Calculated properties

| crystal | space group | case | method | remark | result |
|---|---|---|---|---|---|
| IrAlO4(1 0 0) | #65 | 12.4 Å thin film | LDA | - | E_vac − E_F 7.55 eV |
| Ge2HfTiO6 | #160 | - | HSE06 | - | calculated largest energy gap near the Fermi level 3.419 eV; calculated HOMO-LUMO gap 3.419 eV |
| ZrTiTa2N4 | Pmm2 | Pb substituting for Ti, 1 in 4 | HSE06 | - | ΔE_sub 7.64 eV |
| WRh3 | #194 | Re atom occupying a W lattice site (Re_W), doped with 16.7% rhenium | r2SCAN | - | lattice parameter a 5.461 Å; lattice constant c 4.339 Å; avg. dopant–NN distance (12 neighbors) 2.697 Å; change in average atomic volume -0.217 % |
| Rb2SrSn2Se4 | #12 | - | TM | - | calculated minimum direct band gap 0.878 eV |
| InAlI4 | P21/m | neutral Al-on-In antisite, 24-atom cell | r2SCAN+rVV10 | - | mean outward relaxation of the nearest neighbours around the defect -0.018 Å; maximum host-atom displacement 0.145 Å |
| Ru4Ir(10-11) | #166 | 6.9 Å thin film | BEEF-vdW | - | density of states N(E) averaged over approximately E_F ± 0.2 eV 1.363 states/eV per atom |
| MoMn2Al | P4/mmm | - | r2SCAN | doubtful | lowest optical-branch frequency at the BZ center (negative for an imaginary mode) 157.8 1/cm |
| ordered Hg0.75Zn0.25Se | #121 | Tl atom occupying a Hg lattice site (Tl_Hg) (site 2 of 2), substituted fraction x = 1/12 | BLYP+D3 | doubtful: it includes the strain energy of another functional's geometry | ΔE_sub -0.33 eV |
| O2I | #14 | neutral vacant O site (Va_O) (site 3 of 4), 24-atom host supercell, O-rich regime | rVV10 | - | formation energy 1.12 eV |
| SrMgGe | #62 | - | LDA | doubtful: it includes the strain energy of another functional's geometry | formation energy from the elements -0.58 eV per atom |
| CsScS2 | P63/mmc | Lu substituting for Sc, 1 in 8 | DD-RSH-CAM | - | calculated largest energy gap near the Fermi level 3.352 eV; calculated HOMO-LUMO gap 3.352 eV |